Calculated properties

1. CuNbN2 (space group R-3m), electrons: HSE06 + SOC highest power factor over relaxation time (with a coefficient of at least 100 microvolt per K, 300 K) 12 ×10¹⁰ W/(m K² s), highest power factor over relaxation time (with a coefficient of at least 100 microvolt per K, 600 K) 45 ×10¹⁰ W/(m K² s)
2. Al2CTe (space group I-42d), electrons: r2SCAN + SOC (remark: The undoped crystal's own electrons and holes change the coefficient by 10 μV/K or more up to 10¹⁸ per cm³ at 900 K, and the second set's often at heavier doping and lower temperature too. Those values hang on the gap, and on giving electrons and holes the same relaxation time. r2SCAN usually makes a gap too narrow. HSE06 gives these bands a gap of 1.26 eV) highest power factor over relaxation time (with a coefficient of at least 100 microvolt per K, 600 K) 6.8 ×10¹⁰ W/(m K² s), highest power factor over relaxation time (with a coefficient of at least 100 microvolt per K, 900 K) 15 ×10¹⁰ W/(m K² s)
3. Na₂Se₂ (sodium selenide) (space group P6₃/mmc), p-type conduction: HSE06 + SOC highest power factor over relaxation time (300 K) 13 ×10¹⁰ W/(m K² s), highest power factor over relaxation time (600 K) 37 ×10¹⁰ W/(m K² s), highest power factor over relaxation time (900 K) 55 ×10¹⁰ W/(m K² s)
4. AgCO₂ (space group P2₁/c), p-type conduction: HSE06 + SOC highest power factor over relaxation time (300 K) 30 ×10¹⁰ W/(m K² s), highest power factor over relaxation time (600 K) 40 ×10¹⁰ W/(m K² s), highest power factor over relaxation time (900 K) 42 ×10¹⁰ W/(m K² s)
5. Ag₂BaSiSeS₃ (space group P1), p-type conduction: r2SCAN + SOC highest power factor over relaxation time (300 K) 2.8 ×10¹⁰ W/(m K² s), highest power factor over relaxation time (600 K) 7.7 ×10¹⁰ W/(m K² s), highest power factor over relaxation time (900 K) 14 ×10¹⁰ W/(m K² s)
6. half-Heusler BiNiSc (space group F-43m), p-type conduction: HSE06 + SOC highest power factor over relaxation time (300 K) 6.0 ×10¹⁰ W/(m K² s), highest power factor over relaxation time (600 K) 16 ×10¹⁰ W/(m K² s), highest power factor over relaxation time (900 K) 27 ×10¹⁰ W/(m K² s)
7. RhSiTe (space group P2₁/c), n-type carriers: r2SCAN + SOC (remark: The undoped crystal's own electrons and holes change the coefficient by 10 μV/K or more up to 10¹⁸ per cm³ at 600 K and up to 10¹⁹ at 900 K, and the second set's often at heavier doping and lower temperature too. Those values, of which some even have their sign reversed, hang on the gap, and on giving electrons and holes the same relaxation time. r2SCAN usually makes a gap too narrow. HSE06 gives these bands a gap of 0.95 eV) highest power factor over relaxation time (300 K) 23 ×10¹⁰ W/(m K² s), highest power factor over relaxation time (600 K) 59 ×10¹⁰ W/(m K² s), highest power factor over relaxation time (900 K) 82 ×10¹⁰ W/(m K² s)
8. Cu₂CdO₄ (copper cadmium oxide) (space group I4₁/a), p-type conduction: r2SCAN + SOC (remark: The undoped crystal's own electrons and holes change the coefficient by 10 μV/K or more up to 10¹⁹ per cm³ at 600 K and up to 10²⁰ at 900 K, and the second set's often at heavier doping and lower temperature too. Those values, of which some even have their sign reversed, hang on the gap, and on giving electrons and holes the same relaxation time. r2SCAN usually makes a gap too narrow. HSE06 gives these bands a gap of 1.76 eV) highest power factor over relaxation time (300 K) 7.5 ×10¹⁰ W/(m K² s), highest power factor over relaxation time (600 K) 14 ×10¹⁰ W/(m K² s), highest power factor over relaxation time (900 K) 18 ×10¹⁰ W/(m K² s)
9. BaSnS2 (space group P21/c), holes: HSE06 + SOC highest power factor over relaxation time (300 K) 8.1 ×10¹⁰ W/(m K² s), highest power factor over relaxation time (600 K) 20 ×10¹⁰ W/(m K² s), highest power factor over relaxation time (900 K) 29 ×10¹⁰ W/(m K² s)
10. DyPdSb (space group P63mc), electrons: r2SCAN + SOC (remark: The undoped crystal's own electrons and holes change the coefficient by 10 μV/K or more up to 10²¹ per cm³ at 300 K, up to 10²¹ at 600 K and up to 10²¹ at 900 K, and the second set's often at heavier doping and lower temperature too. Those values hang on the overlap, and on giving electrons and holes the same relaxation time. In the DFT code and without spin-orbit coupling, HSE06 gives these bands no gap) highest power factor over relaxation time (300 K) 7.5 ×10¹⁰ W/(m K² s), highest power factor over relaxation time (600 K) 21 ×10¹⁰ W/(m K² s), highest power factor over relaxation time (900 K) 28 ×10¹⁰ W/(m K² s)
11. K-Cd-Pb compound K₂CdPb (space group Cmcm), p-type conduction: r2SCAN + SOC (remark: The undoped crystal's own electrons and holes change the coefficient by 10 μV/K or more up to 10¹⁸ per cm³ at 300 K, up to 10²⁰ at 600 K and up to 10²⁰ at 900 K, and the second set's often at heavier doping and lower temperature too. Those values, of which some even have their sign reversed, hang on the gap, and on giving electrons and holes the same relaxation time. r2SCAN usually makes a gap too narrow. HSE06 gives these bands a gap of 0.36 eV) highest power factor over relaxation time (300 K) 21 ×10¹⁰ W/(m K² s), highest power factor over relaxation time (600 K) 37 ×10¹⁰ W/(m K² s), highest power factor over relaxation time (900 K) 42 ×10¹⁰ W/(m K² s)
12. PtP₂O₇ (space group P2₁/c), n-type carriers: HSE06 + SOC highest power factor over relaxation time (300 K) 9.6 ×10¹⁰ W/(m K² s), highest power factor over relaxation time (600 K) 27 ×10¹⁰ W/(m K² s), highest power factor over relaxation time (900 K) 40 ×10¹⁰ W/(m K² s)
13. ZnSr₃Sb₂O₉ (space group P-3m1), n-type carriers: HSE06 + SOC highest power factor over relaxation time (300 K) 2.1 ×10¹⁰ W/(m K² s), highest power factor over relaxation time (600 K) 5.7 ×10¹⁰ W/(m K² s), highest power factor over relaxation time (900 K) 10 ×10¹⁰ W/(m K² s)
14. BaNb₂O₁₁P₂ (space group R-3m), n-type carriers: HSE06 + SOC highest power factor over relaxation time (300 K) 31 ×10¹⁰ W/(m K² s), highest power factor over relaxation time (600 K) 63 ×10¹⁰ W/(m K² s), highest power factor over relaxation time (900 K) 85 ×10¹⁰ W/(m K² s)
15. CaSrBaSeO₆ (space group F-43m), n-type carriers: HSE06 + SOC highest power factor over relaxation time (300 K) 6.0 ×10¹⁰ W/(m K² s), highest power factor over relaxation time (600 K) 18 ×10¹⁰ W/(m K² s), highest power factor over relaxation time (900 K) 30 ×10¹⁰ W/(m K² s)
16. GaF2 (space group C2/c), electrons: HSE06 + SOC highest power factor over relaxation time (300 K) 3.1 ×10¹⁰ W/(m K² s), highest power factor over relaxation time (600 K) 8.6 ×10¹⁰ W/(m K² s), highest power factor over relaxation time (900 K) 16 ×10¹⁰ W/(m K² s)
17. InPSeS₃ (space group P1), n-type carriers: r2SCAN + SOC highest power factor over relaxation time (300 K) 10 ×10¹⁰ W/(m K² s), highest power factor over relaxation time (600 K) 27 ×10¹⁰ W/(m K² s), highest power factor over relaxation time (900 K) 38 ×10¹⁰ W/(m K² s)
18. HgAg₂GeTe₂S₂ (space group Fmm2), n-type carriers: HSE06 + SOC highest power factor over relaxation time (300 K) 2.3 ×10¹⁰ W/(m K² s), highest power factor over relaxation time (600 K) 9.5 ×10¹⁰ W/(m K² s), highest power factor over relaxation time (900 K) 20 ×10¹⁰ W/(m K² s)
19. Sr₄Bi₂S (strontium bismuth sulfide) (space group Cmce), p-type conduction: HSE06 + SOC highest power factor over relaxation time (with a coefficient of at least 100 microvolt per K, 300 K) 2.2 ×10¹⁰ W/(m K² s)
20. SrLuCuS3 (space group Cmcm), holes: r2SCAN + SOC highest power factor over relaxation time (300 K) 9.4 ×10¹⁰ W/(m K² s), highest power factor over relaxation time (600 K) 25 ×10¹⁰ W/(m K² s), highest power factor over relaxation time (900 K) 36 ×10¹⁰ W/(m K² s)
21. NdPt₃B (neodymium platinum boride) (space group P4mm), n-type carriers: HSE06 highest power factor over relaxation time (300 K) 0.12 ×10¹⁰ W/(m K² s), highest power factor over relaxation time (600 K) 0.28 ×10¹⁰ W/(m K² s), highest power factor over relaxation time (900 K) 0.46 ×10¹⁰ W/(m K² s)
22. CaSr₂BN₃ (space group P4/mmm), p-type conduction: HSE06 + SOC highest power factor over relaxation time (300 K) 14 ×10¹⁰ W/(m K² s), highest power factor over relaxation time (600 K) 28 ×10¹⁰ W/(m K² s), highest power factor over relaxation time (900 K) 39 ×10¹⁰ W/(m K² s)
23. SrCaGeS4 (space group P21/m), electrons: r2SCAN + SOC highest power factor over relaxation time (with a coefficient of at least 100 microvolt per K, 300 K) 10 ×10¹⁰ W/(m K² s)
24. Sr₂CaP₄ (strontium calcium phosphide) (space group Fdd2), n-type carriers: r2SCAN + SOC (remark: The undoped crystal's own electrons and holes change the coefficient by 10 μV/K or more up to 10¹⁸ per cm³ at 900 K, and the second set's often at heavier doping and lower temperature too. Those values hang on the gap, and on giving electrons and holes the same relaxation time. r2SCAN usually makes a gap too narrow. HSE06 gives these bands a gap of 1.50 eV) highest power factor over relaxation time (300 K) 11 ×10¹⁰ W/(m K² s), highest power factor over relaxation time (600 K) 28 ×10¹⁰ W/(m K² s), highest power factor over relaxation time (900 K) 41 ×10¹⁰ W/(m K² s)